First-principles data

adsorbate-free Si(001)-(2x1), band of the antisymmetric Ge-H stretch of GeH2 bonded to Ge and Si (one mode per cell) at the reacting site after the step Ge2H6(g) → Ge2H5* + H* (at neighbouring atoms of two dimers in one row (bare Si and bare Si)), computational cell 2.4 nm² in area | r2SCAN+rVV10 (remark: not checked against measurements; this method's intensities are noisy on Si and Ge, and weak ones by twofold or more; the product may have lower forms) | IR intensity per cell from the dynamic dipole normal to the surface: 6.6 km/mol
SiO2(101) (α-cristobalite, 4.9 single silanols/nm²), band of the O-H stretch of OH bonded to Si (one mode per cell) at the reacting site after the step O-H* + Mo(NtBu)2(NMe2)2 → O-Mo(NtBu)2(NMe2)* + HNMe2, computational cell 1.6 nm² in area | DFT-PBEsol (remark: not checked against measurements; the product may have lower forms) | IR intensity per cell from the dynamic dipole normal to the surface: 1.0 km/mol